YCoBN (P4/nmm), neutral Co-on-Y antisite, 32-atom cell, from the pure elements; PBEsol (remark: doubtful: this method may have relaxed the cell to another structure than the given one); formation energy: 6.03 eV
gallium aluminum antimonide GaAl$_{7}$Sb$_{8}$ (Cm), neutral O interstitial, 32-atom host supercell, chemical potentials taken from the elemental phases; r2SCAN; formation energy: -1.42 eV
lead tin mercury telluride Pb$_{3}$Sn$_{2}$HgTe$_{6}$ (Pm), neutral H interstitial, 24-atom host supercell, chemical potentials taken from the elemental phases; MS-PBEl (remark: doubtful: it includes the strain energy of another functional's geometry); formation energy: 1.29 eV
NbV$_{2}$Mo intermetallic (P4/mmm), neutral Mo vacancy, 32-atom host supercell, chemical potentials taken from the elemental phases; GAM (remark: doubtful: it includes the strain energy of another functional's geometry); formation energy: 4.83 eV
Ba$_{2}$Ag intermetallic (P31m), neutral Ag vacancy (site 1 of 2), supercell of 27 atoms, under barium-rich conditions; HSE06 (remark: doubtful: it includes the strain energy of another functional's geometry); formation energy: 0.54 eV
yttrium gallium tin germanide Y$_{2}$GaSnGe (P2$_{1}$/m), neutral Y vacancy, 30-atom host supercell, chemical potentials taken from the elemental phases; HSE06 (remark: doubtful: it includes the strain energy of another functional's geometry); formation energy: 3.91 eV
Sc3RuPt2 (P4/mmm), neutral Pt vacancy, 24-atom cell, from the pure elements; r2SCAN (remark: doubtful); formation energy: 2.80 eV
Ta$_{4}$MoCr intermetallic (P4/mmm), neutral Ta on the Mo site, 24-atom host supercell, chemical potentials taken from the elemental phases; HSE06 (remark: doubtful: it includes the strain energy of another functional's geometry); formation energy: 0.88 eV
lanthanum gallium selenide LaGaSe$_{2}$ (Pmc2$_{1}$), neutral La vacancy, 32-atom host supercell, chemical potentials taken from the elemental phases; PET-OMAD-S (machine-learned potential); formation energy: 5.10 eV
scandium manganese germanide ScMnGe (P31m), neutral C interstitial, 27-atom host supercell, chemical potentials taken from the elemental phases; PBEsol; formation energy: 0.10 eV
Ni$_{2}$SrSi$_{2}$N (I4/mmm), neutral Ni vacancy, 30-atom host supercell, chemical potentials taken from the elemental phases; SevenNet-l3i5 (machine-learned potential); formation energy: 1.31 eV
HfZr3CN3 (P4mm), neutral C vacancy, 32-atom cell, from the pure elements; r2SCAN+SOC (remark: doubtful: it includes the strain energy of another functional's geometry); formation energy: 1.84 eV
Cd$_{5}$S$_{2}$Te$_{3}$ (Imm2), neutral Cd vacancy (next to 4 Te), 30-atom host supercell, chemical potentials taken from the elemental phases; PBEsol (remark: doubtful: it relaxed to a cell whose proportions differ from the given one's by over 8%); formation energy: 2.31 eV
magnesium beryllium zinc telluride MgBeZnTe$_{3}$ (P3m1), neutral Te vacancy (next to 3 Be and 1 Zn), 24-atom host supercell, chemical potentials taken from the elemental phases; PET-OMAD-S+D3(BJ) (machine-learned potential); formation energy: 3.69 eV
Fe$_{3}$Ir intermetallic (Fm$\bar{3}$m), neutral Ir vacancy, supercell of 32 atoms, under iridium-rich conditions; PBEsol; formation energy: 2.15 eV
BiSb$_{5}$Se$_{2}$Te$_{7}$ (P3m1), neutral Te on the Sb site (site 4 of 5), 45-atom host supercell, chemical potentials taken from the elemental phases; BEEF-vdW (remark: doubtful: it includes the strain energy of another functional's geometry); formation energy: 1.17 eV